Calculated properties

We ran ωB97M-V/SMD//B3LYP-D4 on the aqueous oxidation of the Si-Si bond of Si(OH)3-SiH2PH2 (a cluster model of phosphorus-doped silicon) by peracetic acid (microsolvated by 3 additional H2O, c(etchant) = 1 mol/L, oxidation in multiple steps) (remark: this method missed its lab check; the change with temperature is unreliable) and found that its Gibbs free energy barrier at 80 °C (largest rise from the reactants or any preceding minimum) is 87.1 kJ/mol and its log10 of the per-bond transition state theory rate in s⁻¹ at 80 °C in 1 M etchant is 0.0.
When the reaction AlI3* → AlI2* + I* on Al-terminated Al3Ti(110) precovered with 17.9 Ti per nm² (1.4 nm² cell) is calculated with harmonic transition-state theory on optB88-vdW//rev-vdW-DF2 (remark: the same calculation in rev-vdW-DF2 missed its lab check on clean surfaces' barriers; the surface itself rearranges; the program warned about an electronic state; the saddle is mainly another motion than the bond's breaking; may be too fast, as any rise to the separated fragments isn't counted; further bonds break past the saddle), the log10 of the probability of reaction per surface impingement from the gas at 300 °C is 0.0.
When a Si substitutional on Hf neighboring a Sr substitutional on Hf in monoclinic hafnium oxide (charge -1, spin 1/2, about C1 symmetry, nucleus: O with 1 Si at 1.73 Å, 1 Hf at 2.26 Å and 1 Sr at 2.61 Å, 2.08 Å from the atom with the most spin) is calculated with HSE (remark: this charge is never the stable one), the site-projected net spin of p character (PAW sphere) is 0.395 electrons.
We ran optB88-vdW on rev-vdW-DF2 geometries on an ordered monolayer of the amine C12H27N (R-NH2 → RNH2*, R = dodecyl) on clean (100) facet of ZrN (2-molecule cell, 3.82 molecules/nm²) (remark: not checked against measurements) and found that its grafting energy per molecule from the vapour onto the ungrafted surface (favourable when negative) is -2.35 eV.